{"formula": "Ti2Co3Ge", "sg": "No. 194", "case": "(10-10) slab, 12.5 Å film", "xc": "DFT (r2SCAN)", "work function Φ [eV]": 4.20}
{"formula": "Ba9In4", "sg": "No. 87", "case": "(101) slab, 10.8 Å film", "xc": "DFT (r2SCAN)", "mean nearest-neighbour (NN) spacing [Å]": 3.544, "distance between the top and bottom atomic planes of the slab [Å]": 9.444, "shortest interatomic contact [Å]": 3.443}
{"formula": "Co3Ni4", "sg": "No. 139", "case": "Zn substituting for Co (next to 4 Co and 8 Ni), 16.7% Zn", "xc": "vdW-DF", "mean density of states in a window of roughly ±0.4 eV centred on EF [states/eV per atom]": 1.267, "electron spin polarization in an energy window around EF [%]": -61.56, "total spin magnetic moment of the cell [Bohr magnetons]": 12.24, "largest local magnetic moment (spin contribution) [Bohr magnetons]": 1.646}
{"formula": "Sr3MgIn", "sg": "C2/c", "xc": "DFT (r2SCAN)", "mean density of states in a window of roughly ±0.4 eV centred on EF [states/eV per atom]": 0.689}
{"formula": "TiTaNbMo6", "sg": "No. 42", "case": "(110) slab, 8.6 Å film", "xc": "DFT (r2SCAN)", "mean density of states in a window of roughly ±0.2 eV centred on EF [states/eV per atom]": 0.803}
{"formula": "Ba2Ag3ZnAl4", "sg": "P-4m2", "xc": "DFT (r2SCAN)", "mean density of states in a window of roughly ±0.4 eV centred on EF [states/eV per atom]": 0.584}
{"formula": "Nb2W2Mo", "sg": "Fmm2", "case": "(110) surface, 9.1 Å film", "xc": "DFT-PBEsol", "mean density of states in a window of roughly ±0.2 eV centred on EF [states/eV per atom]": 0.821}
{"formula": "KLi2SbSe4", "sg": "I-42m", "xc": "DFT (LDA)", "calculated Eg [eV]": 1.39}
{"formula": "HfAlC2", "sg": "No. 123", "case": "(110) slab, 6.8 Å film", "xc": "DFT-PBEsol", "γ_surf [J/m^2]": 1.47}
{"formula": "In3Al2N2P3", "sg": "No. 44", "case": "(100) slab, 3.8 Å film", "xc": "DFT (r2SCAN)", "calculated Eg [eV]": 1.18}
{"formula": "WSnF5", "sg": "No. 15", "xc": "r2SCAN+SOC", "average volume per atom [Å³ per atom]": 15.3}
{"formula": "CaTl2Br4", "sg": "No. 2", "case": "neutral missing Tl atom, 35-atom cell, from the pure elements", "xc": "DFT (r2SCAN)", "remark": "doubtful: it includes the strain energy of another functional's geometry", "formation energy [eV]": 2.58}
{"formula": "LaScNi2Ga2", "sg": "P-3m1", "case": "(10-10) surface, 11.0 Å film", "xc": "hybrid DFT (HSE06)", "mean density of states in a window of roughly ±0.2 eV centred on EF [states/eV per atom]": 0.629}
{"formula": "Mg4PdAg2", "sg": "R-3m", "case": "neutral Mg-on-Pd antisite, 28-atom cell, from the pure elements", "xc": "MACE-MPA-0 (machine-learned potential)", "formation energy [eV]": 1.51}
{"formula": "YNbAsO", "sg": "P4/nmm", "case": "neutral Y-on-Nb antisite, 32-atom cell, from the pure elements", "xc": "DFT (LDA)", "remark": "doubtful: it includes the strain energy of another functional's geometry", "formation energy [eV]": 0.25}
{"formula": "hcp Co", "case": "substitutional Zr, 1 in 36", "xc": "TM", "remark": "doubtful", "total spin magnetic moment of the cell [Bohr magnetons]": 55.07}